Formula; Case; Method; Remark; Result
gaseous AlF2Cl; name: chlorodifluoroaluminium; ωB97X-D3(BJ); -; "Al–F distance (center to ligand) 1.637 angstrom; R_Al–Cl 2.061 angstrom; chlorine–aluminum–fluorine angle 120 degrees; angle between two Al–F bonds 119 degrees"
the product complex of the gas-phase ligand exchange RuF5 + AlH3 → RuHF4 + AlH2F; quartet; ωB97X-V; a structure keeps a stray imaginary mode; "Al-F internuclear distance for the bond formed in going from reactants to products 1.65 angstrom; Mayer bond order (MBO) of the Al–F bond created during the reaction 1.11"
post-reaction complex of the ligand exchange SiF₄ + Al(C₂H₅)₃ → SiF₃CH₂CH₃ + Al(C₂H₅)₂F in the gas phase; multiplicity = 1; ωB97X-D3(BJ); -; "Al-F internuclear distance for the bond formed in going from reactants to products 1.69 angstrom; Mayer bond order (MBO) of the Al–F bond created during the reaction 0.93"
the gas-phase insertion AlF3 + SiF2 → Al(SiF3)F2; -; ωB97X-D3(BJ); -; "separation in the product of the aluminum and fluorine atoms whose bond was cleaved 3.35 angstrom; Al-F Mayer BO (cleaved bond, product) 0.02; new Al–Si bond length in the product 2.42 angstrom; Al-Si Mayer BO (bond formed, product) 0.92; new Si–F bond length in the product 1.59 angstrom; Si-F Mayer BO (bond formed, product) 1.15"
entrance-channel complex of the gas-phase AlF₃ + SiH₂Cl₂ → Al(SiHCl₂)F₂ + HF silylation; multiplicity = 1; ωB97X-D3(BJ); -; "aluminum–fluorine distance for the bond that the reaction cleaves 1.67 angstrom; Mayer bond index of the Al-F bond that the reaction cleaves 0.97; hydrogen–silicon distance for the bond that the reaction cleaves 1.46 angstrom; Mayer bond index of the H-Si bond that the reaction cleaves 0.95; Al-Si internuclear distance for the bond formed in going from reactants to products 3.34 angstrom; Mayer bond order (MBO) of the Al–Si bond created during the reaction 0.00"
an intermediate of the gas-phase ligand exchange MoOF4 + Al(CH3)2Cl → MoOClF3 + Al(CH3)2F; singlet, with both the old and the new bonds; ωB97X-D3(BJ); -; "Al-F internuclear distance for the bond formed in going from reactants to products 1.78 angstrom; Mayer bond order (MBO) of the Al–F bond created during the reaction 0.63"
gaseous AlF3; name: aluminium trifluoride; ωB97X-D3(BJ); -; "Al–F distance (center to ligand) 1.636 angstrom; angle between two Al–F bonds 120 degrees"
gaseous AlF; -; PBE0-D3(BJ); -; "d(Al-F), centre to ligand 1.666 angstrom; q(Al) of the central atom, IAO 0.62 e; Bader partial charge on the Al centre 0.92 e"
intermediate in the gas-phase ligand-exchange reaction TiF₄ + Al(C₂H₅)₃ → Ti(C₂H₅)F₃ + Al(C₂H₅)₂F; singlet state, old and new bonds both present; ωB97X-D3(BJ); -; "Al-F internuclear distance for the bond formed in going from reactants to products 1.76 angstrom; Mayer bond order (MBO) of the Al–F bond created during the reaction 0.65"
gaseous AlF2Br; name: bromodifluoroaluminium; ωB97X-D3(BJ); -; "Al–F distance (center to ligand) 1.637 angstrom; R_Al–Br 2.211 angstrom; minimum bond angle θ(Br–Al–F) 120 degrees; largest Br–Al–F bond angle 121 degrees; angle between two Al–F bonds 119 degrees"
gaseous AlFBr2⁺; doublet, cation of: dibromofluoroaluminium; ωB97X-D3(BJ); -; "R_Al–F 1.606 angstrom; Al–Br distance (center to ligand) 2.255 angstrom; angle between two Al–Br bonds 83 degrees; bromine–aluminum–fluorine angle 139 degrees"
an intermediate of the gas-phase ligand exchange TaF5 + Al(C2H5)3 → Ta(C2H5)F4 + Al(C2H5)2F; singlet, with both the old and the new bonds; ωB97X-D3(BJ); -; "Al-F internuclear distance for the bond formed in going from reactants to products 1.82 angstrom; Mayer bond order (MBO) of the Al–F bond created during the reaction 0.56"